reaction Ru(CH3C(O)CHC(CH2)O)(acac)* → Ru(acac)* + CH3C(O)CHC(CH2)O* on Al/Ru-terminated RuAl(110), acac: acetylacetonate; rev-vdW-DF2 (remark: DFT didn't follow the whole path); r(Ru···O) of the scissile bond in the transition structure 2.11 Å; magnitude of the imaginary vibrational wavenumber at the saddle point, slab kept rigid 46 1/cm; total net Bader charge of the adsorbed species in the TS geometry -2.04 e; change in forward activation energy on including zero-point energy -0.09 eV
elementary step RuO4* → RuO3* + O* on RuSi(110) (CsCl structure, Ru/Si termination) precovered with 12.3 O nm⁻², 0.97 nm² cell; rev-vdW-DF2 (remark: the layer has a lower arrangement that the search missed; the barrier may be too high, as the path starts above the reactants' lowest state; the surface itself rearranges; the layer rearranges into a higher form than its reference, and a lower one may exist; the search may have missed a lower arrangement of the layer; may include a further rebuilding of the surface; an earlier saddle may be higher); r(Ru···O) of the scissile bond in the transition structure 2.83 Å; magnitude of the imaginary vibrational wavenumber at the saddle point, slab kept rigid 101 1/cm; total net Bader charge of the adsorbed species in the TS geometry -4.00 e; change in forward activation energy on including zero-point energy -0.02 eV